Formula & Symmetry & Functional & Result \\
\hline
As₂GaNi₇Sb₂ & #139 & DFT (r2SCAN) & electronic density of states at the Fermi level N(EF) 0.34 per eV per atom \\
Ag₄Au₃In intermetallic & #12 & DFT (r2SCAN) & mean Bader basin volume V_Bader of Ag 17.0 Å³; mean Bader basin volume V_Bader of Au 19.5 Å³; mean Bader basin volume V_Bader of In 17.2 Å³ \\
SrMg2CrH8 & P-3m1 & hybrid DFT (HSE06) & calculated Eg 1.22 eV \\
CaCrMnP2 & I-4m2 & hybrid DFT (HSE06) & calculated Eg 0.00 eV \\
RaSi7P10 & P1 & DFT (r2SCAN) & Si 3p PDOS per atom integrated over occupied states 2.5; P 3p PDOS per atom integrated over occupied states 3.8; DOS-weighted average of E − E_VBM over occupied P 3p states -3.16 eV \\
KAuSn₃ intermetallic & #107 & DFT (r2SCAN) & intensity reflection coefficient at 450 nm 52 %; intensity reflection coefficient at 550 nm 48 %; intensity reflection coefficient at 633 nm 50 %; intensity reflection coefficient at 650 nm 51 % \\
barium gallium niobium oxide Ba₄GaNb₃O₁₂ & #229 & hybrid DFT (HSE06) & calculated energy gap for one spin direction 4.37 eV \\
Ba₂S₃SeZr & #71 & r²SCAN+rVV10 & mean Bader basin volume V_Bader of Ba 28.5 Å³; mean Bader basin volume V_Bader of Zr 12.1 Å³; mean Bader basin volume V_Bader of Se 29.6 Å³; mean Bader basin volume V_Bader of S 34.4 Å³ \\